Simulation summary

## [Ag(C2HO4)(H2O)2] species in an aqueous medium, T-shaped, singlet, ligand bound by 1 carboxyl O, protonated at carboxyl O; ligand, in any protonation state: oxalate
B3LYP-D4/C-PCM with 12 explicit outer waters results
dav(Ag–O_carboxyl): 2.192 Å
average silver–water bond length: 2.404 Å
nHB donated to outer-shell waters: 3
nHB accepted from outer-shell waters: 5